Calculated properties

DFT-r2SCAN gives HfFeCoSi2 in I-4m2, No. 119 an average Bader volume per Hf atom of 13.3 Å^3, an average Bader volume per Fe atom of 12.9 Å^3, an average Bader volume per Co atom of 13.1 Å^3 and an average Bader volume per Si atom of 13.4 Å^3. DFT-r2SCAN gives Ag3TeS in R-3 an average Bader volume per Ag atom of 19.3 Å^3, an average Bader volume per Te atom of 30.6 Å^3 and an average Bader volume per S atom of 20.5 Å^3. DFT-r2SCAN gives Nb3V8Pt in R3m an average Bader volume per Nb atom of 16.5 Å^3, an average Bader volume per V atom of 13.0 Å^3 and an average Bader volume per Pt atom of 23.5 Å^3. r2SCAN+rVV10 predicts that K2HfSnTe4 in P2/m, No. 10 has an average Bader volume per K atom of 22.5 Å^3, an average Bader volume per Hf atom of 15.8 Å^3, an average Bader volume per Sn atom of 24.7 Å^3 and an average Bader volume per Te atom of 46.0 Å^3.